Computed values

- monoclinic As2Se3 (space group P21/c), Si_As, Wyckoff position 4e, coordinated by 3 Se at 2.42 Å on average: DD-RSH-CAM distance from the Si atom to its nearest neighbour, Se (charge +1) 2.26 Å, displacement of the Si atom from the lattice site (charge +1) 0.57 Å, distance from the Si atom to its nearest neighbour, Se (charge -1) 2.39 Å, displacement of the Si atom from the lattice site (charge -1) 0.07 Å
- orthorhombic Sb2Se3, Si_Sb, Wyckoff position 4c, coordinated by 5 Se at an average distance of 2.84 Å: r²SCAN+rVV10 distance from the Si atom to its nearest neighbour, Se (charge +1) 2.26 Å, displacement of the Si atom from the lattice site (charge +1) 0.99 Å